| compound | functional | remark | migration energy of the Mn–vacancy pair on Ru sites [eV] |
|---|---|---|---|
| Mn diffusion in bulk hcp Ru | RPBE | the same calculation in r2SCAN missed its lab check | 1.98 |